Formula & Symmetry & Case & Method & Remark & Result & lab value \\
\hline
TiV & Pmmn & - & DFT-PBEsol & doubtful & Fermi-surface average of v$_{F}$ 2.534 10⁵ m/s & - \\
hexagonal MnTe & - & -3% (0001) biaxial strain, out-of-plane dimension fixed & DFT (LDA) & - & Fermi-surface average of v$_{F}$ 3.106 10⁵ m/s; maximum site-projected spin moment 3.891 μ_B & unstrained MnTe (NiAs type, P63/mmc): ordered moment = 5 μB (for Mn) \\
L12 Ir$_{3}$Sc & - & - & DFT (LDA) & doubtful & Fermi-surface average of v$_{F}$ 4.324 10⁵ m/s & - \\
rock-salt InP & - & - & DFT-PBEsol & doubtful & Fermi-surface average of v$_{F}$ 7.314 10⁵ m/s & - \\
CdSe$_{2}$Sn & P4/mmm & uniaxial [001] strain of -2.4% & DFT-PBE & doubtful & Fermi-surface average of v$_{F}$ 6.882 10⁵ m/s & - \\
NZr & P6$_{3}$/mmc & -1% isotropic strain within the (11$\bar{2}$0) plane & DFT (r2SCAN) & doubtful & Fermi-surface average of v$_{F}$ 4.727 10⁵ m/s & - \\
Sn & Pm$\bar{3}$m & 0.5 GPa & PW91 & doubtful & Fermi-surface average of v$_{F}$ 13.03 10⁵ m/s & - \\
HfN & P6$_{3}$/mmc & +0.5% isotropic strain within the (0001) plane & PW91 & doubtful & Fermi-surface average of v$_{F}$ 4.749 10⁵ m/s & - \\
GaInNSb & P3m1 & +3% (0001) biaxial strain, out-of-plane dimension fixed & DFT-PBEsol & doubtful & Fermi-surface average of v$_{F}$ 3.859 10⁵ m/s & - \\
CsCl-type AlRh & - & - & AM05 & doubtful & Fermi-surface average of v$_{F}$ 5.273 10⁵ m/s & - \\
FeMnTiV & P4mm & - & DFT-PBE & - & Fermi-surface average of v$_{F}$ 3.663 10⁵ m/s & - \\
HfMoN$_{2}$ & P$\bar{3}$m1 & - & optB88-vdW & doubtful & Fermi-surface average of v$_{F}$ 3.481 10⁵ m/s & - \\